DFT results

compound	space group	system	theory	distance between the In-P neighbours that the load stretches most (at 0% shear strain) [Å]	distance between the In-P neighbours that the load stretches most (at 1.4% shear strain) [Å]	distance between the In-P neighbours that the load stretches most (at 3.5% shear strain) [Å]	distance between the In-P neighbours that the load stretches most (at 7% shear strain) [Å]	distance between the In-P neighbours that the load stretches most (at 10.5% shear strain) [Å]	distance between the In-P neighbours that the load stretches most (at 14% shear strain) [Å]
indium monophosphide	F-43m	periodically ordered alloy containing 1 Ga_In per 8 In lattice sites, cell formula In7GaP8, SG F-43m, charge 0, shear plane (111), shear direction [11-2], other σij = 0	r²SCAN	2.569	2.573	2.579	2.589	2.599	2.608